Formula, Case, Method, Remark, Result
interstitial H in amorphous Sn-Zn oxide (Sn:Zn = 1:1), mean over sites, HSE06 (relaxed in HSE06), a learned potential made the glass; not checked against measurements, "lowest single-hop barrier (charge +1, the proton moves to another O) 0.69 eV"
an O vacancy in amorphous In-Sn-Zn oxide (In:Sn:Zn = 1:1:1), mean over sites, HSE06 (relaxed in HSE06), a learned potential made the glass; not checked against measurements, "lowest single-hop barrier (charge +2, the vacancy moves) 0.60 eV"
H interstitial in amorphous In-Si-O (In:Si = 5:1), site-averaged, HSE06 (relaxed in HSE06), a learned potential made the glass; not checked against measurements; only 6 of 18 sites gave a value; in r2SCAN it would probably ionise first at some sites; a larger cell would probably lower r2SCAN's barrier at some sites, "lowest single-hop barrier (charge -1, from H on metal to a hydroxyl) 0.93 eV"
amorphous SnO2 containing an H_i defect, mean over 14 sites with 2 Sn around the hydroxyl's O, DFT-HSE06, a learned potential made the glass; not checked against measurements, "lowest single-hop barrier (charge +1, the proton moves to another O) 0.59 eV"
O interstitial in 1:1:4 (In:Ga:Zn) amorphous In-Ga-Zn oxide, site-averaged, HSE06 (relaxed in HSE06), a learned potential made the glass; not checked against measurements; it may sooner change its charge at most sites; a lower hop is often missed, "lowest single-hop barrier (charge 0, the O-O bond passes to another pair of O) 1.39 eV"
chlorine substituting for oxygen in amorphous indium zinc oxide with In:Zn = 5:1, site-averaged, DFT-HSE06, a learned potential made the glass; not checked against measurements; a lower hop is often missed; one hop doesn't show how mobile it is, "lowest single-hop barrier (charge +1, Cl moves to another place) 1.97 eV"
H interstitial in 1:2:4 (Al:Sn:Zn) amorphous Al-Sn-Zn oxide, "mean of 3 sites, metal coordination of the hydroxyl O: 2 Sn + 1 Zn", DFT-HSE06, a learned potential made the glass; not checked against measurements, "lowest single-hop barrier (charge +1, the proton moves to another O) 0.53 eV"
H interstitial in 3:1:2 (In:Si:Zn) amorphous In-Si-Zn oxide, site-averaged, DD-PBE0, a learned potential made the glass; not checked against measurements; in r2SCAN it would probably ionise first at some sites, "lowest single-hop barrier (charge -1, H moves among the metals) 0.86 eV"
O-vacancy defect in a-In-Mg-Zn-O of metal composition In:Mg:Zn = 3:1:2 (atomic), site-averaged, DD-PBE0, a learned potential made the glass; not checked against measurements; only 5 of 12 sites gave a value; in r2SCAN it would probably ionise first at most sites; a larger cell would probably lower r2SCAN's barrier at most sites, "lowest single-hop barrier (charge 0, the vacancy moves) 1.40 eV"
F on O's site in amorphous In-Ga oxide (In:Ga = 1:5), mean over sites, DD-PBE0, a learned potential made the glass; not checked against measurements; a lower hop is often missed; one hop doesn't show how mobile it is, "lowest single-hop barrier (charge +1, F moves to another place) 1.43 eV"
an interstitial N2 molecule in amorphous InGaZnO4 (cooled at 270 K/ps), mean over sites beside voids, DFT-HSE06, a learned potential made the glass; not checked against measurements; a lower hop is often missed; one hop doesn't show how mobile it is, "lowest single-hop barrier (charge 0, N2 moves to another place) 1.94 eV"
F interstitial in 3:1:2 (In:Ga:Zn) amorphous In-Ga-Zn oxide, site-averaged, DFT-r2SCAN, a learned potential made the glass; not checked against measurements; a lower hop is often missed; one hop doesn't show how mobile it is, "lowest single-hop barrier (charge -1, F moves to another place) 1.03 eV"